Sr3Ga3Ge2TaO14 [P321], Pb on the Ga site (Pb_{Ga}), sublattice concentration 1/6 | BLYP (remark: doubtful: it includes the strain energy of another functional's geometry) | substitution energy: 3.2 eV
Sr-Mg-Cu-Sn compound SrMg2Cu2Sn2 [R-3m], Ag on the Mg site (Ag_{Mg}), sublattice concentration 1/8 | HSE06 | substitution energy: 0.3 eV
D019 MoCo3 [P63/mmc], W on the Mo site (W_{Mo}), sublattice concentration 1/6 | PBEsol | substitution energy: -0.1 eV
skippenite (Bi2Se2Te), Br on the Se site (Br_{Se}), sublattice concentration 1/14 | PBEsol+D3(BJ) (remark: doubtful: it includes the strain energy of another functional's geometry) | substitution energy: -0.3 eV
ordered Mg0.2Hg0.8Te [Cm], Br on the Te site (Br_{Te}) (site 5 of 5), sublattice concentration 1/15 | PBEsol (remark: doubtful) | substitution energy: -0.5 eV
FeSb4 [C2], Pt substituting for Fe, 1 in 6 | PBEsol | substitution energy: -0.6 eV
beta-Ti3Au [Pm-3n], Pb substituting for Au, 1 in 8 | HSE06 (remark: doubtful: it includes the strain energy of another functional's geometry) | substitution energy: 0.8 eV
hafnium lead carbide MAX phase, Si on the C site (Si_{C}), sublattice concentration 1/8 | HSE06 | substitution energy: 2.5 eV
Sc6Ge2PS3 [P-1], I substituting for S (site 2 of 2), 1 in 9 | PET-OMat-S (machine-learned potential) | substitution energy: 2.6 eV
Ge2Si [Pmm2], P substituting for Si (site 1 of 4), 1 in 16 | LDA (remark: doubtful) | substitution energy: 0.4 eV
cobalt aluminum silicide Co2AlSi2 [P-3m1], Ir on the Co site (Ir_{Co}), sublattice concentration 1/18 | PET-OMat-S (machine-learned potential) | substitution energy: 0.1 eV
scandium silicide Sc2Si3 [Fdd2], Lu on the Sc site (Lu_{Sc}), sublattice concentration 1/12 | r²SCAN+SOC (remark: doubtful: it includes the strain energy of another functional's geometry) | substitution energy: 0.1 eV